protonolysis reaction GaF3(g) + HCOOH(g) → Ga(HCOO)F2(g) + HF(g)
functional: transition-state theory with Eckart tunneling on r2SCAN-D4//ωB97X-D3(BJ)
remark: the same calculation in ωB97M-V missed its lab check on rates; in ωB97M-V at 300 °C it's limited by collisions, so only an upper bound; overstated, as the saddle lies below the reactants
decadic logarithm of the reaction rate constant in cm³ per molecule per second at 100 °C in the high-pressure limit: -9.4
decadic logarithm of the reaction rate constant in cm³ per molecule per second at 200 °C in the high-pressure limit: -9.4
decadic logarithm of the reaction rate constant in cm³ per molecule per second at 300 °C in the high-pressure limit: -9.3
decadic logarithm of the reaction rate constant in cm³ per molecule per second at 400 °C in the high-pressure limit: -9.4

the gas-phase dissociative electron attachment e⁻ + (COF)2 → OCFCO + F⁻, parent molecule: oxalyl fluoride
functional: ωB97M-V//ωB97X-D3(BJ)
remark: not checked against measurements
thermochemical threshold at 0 K: 1.64 eV

the reaction HN(CH3)2* → N(CH3)2* + H* on Al/Rh-terminated RhAl(110)
functional: r2SCAN+rVV10//rev-vdW-DF2
remark: the same calculation in rev-vdW-DF2 missed its lab check
forward barrier Ea,fwd, referenced to the adsorbed reactant: 1.06 eV
saddle-point energy with respect to the gaseous reactant: -0.14 eV

gaseous Ru(CO)3(NCMe), name: (acetonitrile)tricarbonylruthenium
functional: ωB97X-D3(BJ)
Hirshfeld atomic charge of Ru: 0.13 e
lowest carbonyl ligand Hirshfeld charge q(CO): -0.12 e
maximum Hirshfeld partial charge among the CO ligands: -0.09 e
Hirshfeld charge on the acetonitrile ligand: 0.20 e

ZnInGaO4 (zinc indium gallium oxide) [No. 160], P atom occupying an O lattice site, direction-averaged, ordered crystal model, O site in a 3 Ga/1 Zn coordination shell, defect charge q = -1, N_def = 1×10^20 cm^-3, phonon-electron scattering omitted
functional: r2SCAN + T-matrix and Boltzmann transport
remark: this method missed its lab check on dopants that give free carriers; the defect's scattering is probably a little low; the real, disordered material conducts heat much less well
κL (300 K, defect IFC perturbation only): 17.3 W m-1 K-1

Ti dopant on the Hf site at the 180° (100) domain wall in orthorhombic Pca2_1 HfO2, with the tetragonal pattern reversed and the polar layers in register, charge 0, defect at (0, 0, 0) of the non-polar parent's cell, one defect per 51 Å² of wall, wall moving with oxygen crossing the cation plane
functional: LDA on r2SCAN+rVV10 geometries
remark: not checked against measurements
migration barrier for the domain-wall step through the defect, easier direction: 0.063 eV
activation energy for the domain wall to step through the defect (harder direction): 0.157 eV
overall barrier to wall passage through the defect, lower-barrier direction: 0.240 eV
maximum cumulative energy rise as the domain wall passes the defect, harder direction: 0.247 eV
domain-wall motion barrier without the defect, for the same wall area: 0.124 eV

the gas-phase reaction SiH3(NiPr2) + NH3 → SiH3(NH2) + HNiPr2
functional: transition-state theory on ωB97M-V//PBE0-D3(BJ)
remark: not checked against measurements; the barrier from the reactants' complex may be much higher
base-10 logarithm of the per-molecule reaction rate in s⁻¹ at 200 °C and p(co-reactant) = 100 Pa: -11.8
base-10 logarithm of the per-molecule reaction rate in s⁻¹ at 300 °C and p(co-reactant) = 100 Pa: -9.5
base-10 logarithm of the per-molecule reaction rate in s⁻¹ at 400 °C and p(co-reactant) = 100 Pa: -7.8

amorphous SiO2 with 4.1 OH per nm², reaction C2H5O* + H2O → EtOH + OH* at a full inhibitor layer of ethanol (bound by EtOH + OH* → C2H5O* + H2O; 3.4 per nm²), 1.45 nm² cell, gas at 10 Pa
functional: transition-state theory on HSE06-D3(BJ)//r2SCAN+rVV10
remark: r2SCAN+rVV10 missed its lab check on layers' densities and losses; a lower path may exist; one patch of a glass that a learned potential made; the slab has a lower form
activation energy for reaction out of the adsorbed state from the Arrhenius equation at 250 °C: 1.52 eV
log10 of the surface reaction rate constant relative to the adsorbed state, k in s⁻¹, T = 250 °C: -1.9
log10(k_rev/s⁻¹) at 250 °C: -1.7
log10 of the fraction of impinging molecules that react at 250 °C: -14.3